Within rev-vdW-DF2, the band of the Si-H stretch of SiH2 bonded to Cl and Si (2 modes per cell) at the reacting site after the step SiH3Cl(g) → SiH2Cl* + H* (at the two atoms of one dimer (bare Si and bare Si)) on clean Si(001)-2×1 (2.4 nm² cell) (remark: the product may have lower forms) is found to have an ω_harm (intensity-weighted mean) of 2123 cm⁻¹. The band of the O-H stretch of OH bonded to Si (3 modes per cell) at the reacting site before the step O-H* + Hf(OMe)4 → O-Hf(OMe)3* + MeOH on SiO2(101) (α-cristobalite, 4.9 single silanols/nm²) (simulation cell of 1.6 nm²) was studied in rev-vdW-DF2 (remark: such values missed their lab check in r2SCAN+rVV10), where its ω_harm (intensity-weighted mean) equals 3622 cm⁻¹. Within HSE06 at r2SCAN's lattice, Zr on the Hf site complexed with a H interstitial defect in monoclinic HfO2 [P21/c, no. 14] (charge +1, C1 symmetry, local vibrational mode: the highest of 2, mainly a stretch of O-H) is found to have a vibrational frequency in the harmonic approximation of 3554 cm⁻¹. Within r2SCAN+rVV10, the band of the symmetric C-H stretch of CH3 bonded to N (3 modes per cell) at the reacting site after the step Hf(NEtMe)4 → Hf(NEtMe)3* + NEtMe* on bare beta-Si3N4 (0001) (simulation cell of 1.5 nm²) (remark: such values missed their lab check in r2SCAN+rVV10; the product may have lower forms) is found to have an ω_harm (intensity-weighted mean) of 2959 cm⁻¹, a fundamental frequency in the Morse oscillator model of 2827 cm⁻¹ and a ν̃_harm with H replaced by ²H of 2126 cm⁻¹. Within RPBE at r2SCAN's lattice, interstitial H next to interstitial H in theta-Al2O3 [C2/m] (charge 0, Cs symmetry, local vibrational mode: the highest of 5, mainly a stretch of H-H) is found to have a vibrational frequency in the harmonic approximation of 4308 cm⁻¹.